Simulation summary

Compound  Space group  Case  Theory  Remark  Surface energy σ [J/m²]
PdSi  P4/nmm  (101) surface plane, slab thickness = 11.3 Å  DFT-PBE  -  1.32
rock-salt MnO  Fm-3m  (110) surface, 4.7 Å film  PET-OMat-S (machine-learned potential)  not the ground state  1.48
AlBP2  C2/m  (100) surface plane, slab thickness = 11.8 Å  DFT-PBE  -  0.71
MnPtSb  F-43m  (110) surface plane, slab thickness = 11.0 Å  PET-OMat-S (machine-learned potential)  -  0.99